First-principles data

With r²SCAN, we obtain for rhombohedral Bi1 F6 Zn1 in No. 148 an ε′(633 nm) of 4.6 and an imaginary part of the relative permittivity at 633 nm of 1.4.

Calculations on tetragonal As1 Sb4 Sn5 in No. 139 with r2SCAN+rVV10 yield a L* value of 93, a CIELAB a* of 0.00, a b* of -1 and a chroma C* of 1.

With r²SCAN, we obtain for tetragonal In1 Sc1 Zr6 in No. 123 a L* value of 81, a CIELAB a* of 3, a b* of 6 and a chroma C* of 6.

Calculations on the 193Ir Mössbauer spectrum of orthorhombic Ir2 W1 in No. 63 with r²SCAN yield an average isomer shift relative to Ir metal of 0.52 mm/s.

Calculations on CuAs2O6 in C2/m with r²SCAN yield an elastic stiffness C11 of 335 GPa, an elastic stiffness C12 of 161 GPa, an elastic stiffness C13 of 64.5 GPa, an elastic stiffness C22 of 418 GPa, an elastic stiffness C23 of 78.5 GPa and an elastic stiffness C33 of 227 GPa.

With r²SCAN, we obtain for tetragonal Ba1 Mg2 Pb2 in No. 129 a calculated band gap with SOC of 0.00 eV.

Calculations on K6RhF12 in P-1 with r²SCAN yield a VB1–VB2 splitting in the spin channel of the VBM of 0.00 eV and an absolute energy difference between the majority- and minority-spin VBMs of 0.27 eV.

With r2SCAN+U, we obtain for monoclinic Cs1 Cu2 F4 in No. 15 a 5p-projected electron count per Cs site in the occupied bands of 6.0, a centre of gravity of the occupied Cs 5p states with respect to the top of the valence band of -7.94 eV, a 3d-projected electron count per Cu site in the occupied bands of 9.5, a centre of gravity of the occupied Cu 3d states with respect to the top of the valence band of -3.13 eV, a 2p-projected electron count per F site in the occupied bands of 5.7 and a centre of gravity of the occupied F 2p states with respect to the top of the valence band of -5.14 eV.

Calculations on Sr2FeGaO5 in Cmc21 with r2SCAN+U yield a largest sphere-integrated spin magnetic moment of 3.79 Bohr magnetons and an energy difference E_non-AM − E_AM between the most stable non-altermagnetic and altermagnetic orders of -9.2 meV per magnetic atom.

Calculations on BaPu2O4 in Fd-3m with r²SCAN yield a Pu–O nearest-neighbor distance of 2.38 Å and a Ba–O nearest-neighbor distance of 2.58 Å.

With r2SCAN+rVV10, we obtain for monoclinic Bi3 Ca3 Pd1 in No. 12 a Ca 3d PDOS at E_F (states/eV/Ca atom) of 0.21, a Pd 4d PDOS at E_F (states/eV/Pd atom) of 0.29, a Bi 6s PDOS at E_F (states/eV/Bi atom) of 0.023 and a Bi 6p PDOS at E_F (states/eV/Bi atom) of 0.47.

With r²SCAN, we obtain for trigonal Ga3 W2 Zn9 in No. 164 an average volume of tungsten atoms by Bader partitioning of 17.7 Å3, an average volume of zinc atoms by Bader partitioning of 15.1 Å3 and an average volume of gallium atoms by Bader partitioning of 16.6 Å3.

With r²SCAN, we obtain for tetragonal Hf3 Mg1 Ru2 in No. 123 a bulk modulus of 136 GPa.

Calculations on Y2SiTe in R-3m with r2SCAN+rVV10 yield a bare Drude plasma energy of 1.92 eV, a minimum unscreened plasma energy over polarizations of 1.74 eV, a lowest bulk plasmon energy of 15.22 eV, a total solar absorptance of an opaque surface of 61 %, a fraction of daylight transmitted by a 10-nm-thick film of 41 % and a hyperbolic bandwidth of 0.00 eV.

With r²SCAN, we obtain for monoclinic Gd5 Ru2 in No. 15 (remark: metallic, and in good metals electrons carry most of the heat) a ratio of bulk modulus to shear modulus of 2.64, a longitudinal wave speed c_L of 3.19 km/s, a shear-wave speed c_s of 1.60 km/s, a v_m of 1.79 km/s, a T_Debye of 179 K and a minimum lattice thermal conductivity of 0.40 W/(m K).

Calculations on the 237Np Mössbauer spectrum of monoclinic Br6 I2 Np1 Tl3 in No. 12 with r²SCAN yield a δ_IS (Np, rel. to NpAl2) of -1 mm/s.

With r²SCAN, we obtain for monoclinic Mn5 Si1 in No. 12 a magnetization of 0.084 T and an electron spin polarisation at ε_F of -38 %.

Calculations on MnSn2 in I4/mcm with r²SCAN yield a DOS at E_F with SOC of 0.44 per eV per atom.

Calculations on tetragonal Ir4 Pt1 Sc5 in No. 123 with r²SCAN yield a Sc–Ir nearest-neighbor distance of 2.78 Å and a Sc–Pt nearest-neighbor distance of 2.84 Å.

With r2SCAN+U shifted to the HSE06 gap, we obtain for Na3CeBr6 in R3 a long-wavelength refractive index of 1.63, an electronic part of the relative permittivity (ε_el) of 2.66, a n at 589 nm of 1.65, a Δn (long-wavelength limit) of 0.002, a birefringence at 589 nm of 0.002 and a V_d of 50.

Calculations on orthorhombic Al3 La1 O12 Sr3 Ta1 in No. 65 with r²SCAN yield an average volume of strontium atoms by Bader partitioning of 15.1 Å3, an average volume of lanthanum atoms by Bader partitioning of 16.8 Å3, an average volume of aluminum atoms by Bader partitioning of 3.1 Å3, an average volume of tantalum atoms by Bader partitioning of 8.5 Å3 and an average volume of oxygen atoms by Bader partitioning of 12.4 Å3.

Calculations on rhombohedral Ga3 Ru1 Y2 in No. 166 with r²SCAN yield a shear modulus of elasticity of 60.3 GPa, a tensile modulus of 153 GPa, a Poisson's ratio ν of 0.27, a volumetric mass density of 7.29 g/cm³, an incompressibility K of 109 GPa and a universal anisotropy factor A_U of 0.20.

Calculations on triclinic C11H21O2P in No. 2 with r2SCAN+rVV10 yield an elastic stiffness C44 of 6.0 GPa, an elastic stiffness C55 of 4.3 GPa, an elastic stiffness C66 of 5.2 GPa, an elastic stiffness C14 of -2.0 GPa, an elastic stiffness C15 of -0.1 GPa and an elastic stiffness C16 of 1.0 GPa.

With r²SCAN, we obtain for tetragonal Ir9 Ti1 Zr2 in No. 123 an ε′(633 nm) of 10 and an imaginary part of the relative permittivity at 633 nm of 21.

Calculations on monoclinic Cr1 Cu1 P2 S6 in No. 14 with r2SCAN+rVV10 yield a ratio of bulk modulus to shear modulus of 1.68, a longitudinal wave speed c_L of 4.68 km/s, a shear-wave speed c_s of 2.70 km/s, a v_m of 2.99 km/s, a T_Debye of 330 K and a minimum lattice thermal conductivity of 0.77 W/(m K).

Calculations on MnTaTe4 in P-3m1 with r2SCAN+rVV10 yield a principal component of the electric field gradient at the manganese site of -0.96 ×10²¹ V/m², a quadrupole asymmetry parameter for manganese of 0.00, an abs(C_Q) for Mn of 7.65 MHz, a highest pure quadrupole resonance frequency of manganese of 2.29 MHz, a principal component of the electric field gradient at the tantalum site of -19.5 ×10²¹ V/m² and a quadrupole asymmetry parameter for tantalum of 0.00.

Calculations on tetragonal Fe1 Ru2 W1 in No. 123 with r²SCAN yield a DOS at E_F with SOC of 0.70 per eV per atom and a cohesive energy including spin-orbit coupling of 6.03 eV/atom.

Calculations on monoclinic Rh1 Ru1 Se4 in No. 14 with r²SCAN yield an average volume of rhodium atoms by Bader partitioning of 15.7 Å3, an average volume of ruthenium atoms by Bader partitioning of 15.3 Å3 and an average volume of selenium atoms by Bader partitioning of 19.3 Å3.

Calculations on orthorhombic Ca1 Ir1 O8 Ti2 in No. 65 with r²SCAN yield a formation enthalpy of -2.41 eV/atom.

With r²SCAN, we obtain for tetragonal In1 Ir2 Ta2 in No. 127 an ε″ (interband, 0.5 eV) of 54, an ε″ (interband, 0.75 eV) of 34, an ε″ (interband, 1 eV) of 23, an ε″ (interband, 1.25 eV) of 30, an ε″ (interband, 1.5 eV) of 29 and an ε″ (interband, 2 eV) of 27.

Calculations on K4La3NpSe8 in R-3m with r2SCAN+rVV10 yield a Np–Se nearest-neighbor distance of 2.97 Å, a La–Se nearest-neighbor distance of 3.02 Å and a K–Se nearest-neighbor distance of 3.31 Å.

With r2SCAN+U, we obtain for monoclinic Ba1 La3 Mn4 O10 in No. 9 a net magnetization of 0.00 μ_B/atom.